When the (0 1 0) surface of Ti3Mo2Pt in #65 (13.2 Å thick film) is calculated with r²SCAN, the work function is 4.29 eV.
When the (1 0 0) surface of Sc2Mn2CSi2 in #139 (9.4 Å thick film) is calculated with HSE (remark: doubtful), the work function is 3.81 eV.
We ran HSE on a (100) film of TiCoPtGa (thickness of about 10 Å, with substitution of the outermost Ga by In) and found that its work function is 4.30 eV.
We ran DFT-LDA on the (1 1 0) surface of CaAuInGa in #36 (8.3 Å thick film) and found that its work function is 2.82 eV.
We ran DFT-LDA on the (11-20) surface of ZrAuCu in P-6m2 (13.4 Å film) and found that its work function is 4.64 eV.
When the (0 1 0) surface of TiTaW2 in #44 (6.8 Å thick film) is calculated with r²SCAN, the work function is 4.78 eV.
We ran HSE on the (10-10) surface of MgSc4PtCu2 in R-3m (5.4 Å film) and found that its work function is 3.32 eV.
We ran GGA-PBEsol on the (1 1 0) surface of CaV3O8 in #12 (14.0 Å thick film) and found that its work function is 4.67 eV.
We ran HSE on the (1 1 0) surface of Hf4VN4 in #87 (14.6 Å thick film) and found that its work function is 2.74 eV.
When the (10-11) surface of Mg7In2 in #162 (8.1 Å thick film) is calculated with r²SCAN, the work function is 3.75 eV.
We ran DFT-LDA on the (11-20) surface of LaYPS in #160 (10.1 Å thick film) and found that its work function is 3.03 eV.
When the (1 1 0) surface of TaNbMoMn in #99 (6.6 Å thick film) is calculated with PBEsol+SOC, the work function is 4.73 eV.
When the (1 0 0) surface of Pt2NiCu3 in #12 (11.7 Å thick film) is calculated with GGA-PBEsol, the work function is 4.95 eV.
When the (0 1 0) surface of Ag2SbF8 in #12 (7.7 Å thick film) is calculated with BEEF-vdW, the work function is 7.63 eV.
We ran HSE06+D3(BJ) on a sheet of Ti3VTe8 in #166 (number of layers: 1) (remark: doubtful) and found that its work function is 5.18 eV.
When a (001) film of LaRuSn (about 10 Å thick (on the ordered crystal's own axes), with Ce for the outermost La) is calculated with HSE, the work function is 2.86 eV.
When the (1 0 0) surface of Zr2PdAl2 in #127 (12.9 Å thick film) is calculated with GGA-PBEsol, the work function is 3.56 eV.
We ran GGA-PBEsol on the (11-20) surface of Ti4C3Bi in #166 (6.3 Å thick film) and found that its work function is 3.72 eV.
We ran r²SCAN on the (10-10) surface of Ca2Ag6Zn in P-3m1 (10.1 Å film) and found that its work function is 3.27 eV.
We ran r²SCAN on a (100) film of BaAu4As2 (thickness t ≈ 12 Å (ordered-cell indices)) and found that its work function is 3.71 eV.
We ran v2-sregTM on a (101) film of CaCu4Zn4 (about 11 Å thick (on the ordered crystal's own axes)) and found that its work function is 4.24 eV.
We ran r²SCAN on the (1 1 0) surface of RhPt in #141 (5.4 Å thick film) and found that its work function is 5.12 eV.
When the (11-20) surface of SrPt2Si in P6222 (10.3 Å film) is calculated with HSE, the work function is 3.69 eV.
When the (0 1 0) surface of Hf2ZrCoCu2Al3 in #38 (11.1 Å thick film) is calculated with GGA-PBEsol, the work function is 3.63 eV.
We ran r2SCAN+SOC on the (010) surface of Pd6AuZn2 in Fmmm (10.9 Å film) and found that its work function is 4.84 eV.
We ran OFR2 on the (11-20) surface of Pd2CuAl3 in #164 (8.5 Å thick film) and found that its work function is 4.68 eV.
When the (1 0 0) surface of Ni4Al in #74 (7.6 Å thick film) is calculated with r²SCAN (remark: doubtful), the work function is 4.73 eV.
When the (1 0 0) surface of Ti6RuFe in #139 (10.6 Å thick film) is calculated with GGA-PBEsol, the work function is 4.22 eV.
When the (1 1 0) surface of ZrMoO4 in #141 (3.5 Å thick film) is calculated with PBEsol+SOC (remark: doubtful), the work function is 3.46 eV.
We ran HSE on the (1 1 1) surface of Ti6Ga2O in #225 (9.3 Å thick film) and found that its work function is 4.37 eV.
We ran r²SCAN on the (10-10) surface of Hf3Co2Zn3 in #189 (11.6 Å thick film) and found that its work function is 3.86 eV.
We ran r²SCAN on the (1 1 0) surface of WNi3Zn2 in #123 (3.8 Å thick film) and found that its work function is 4.44 eV.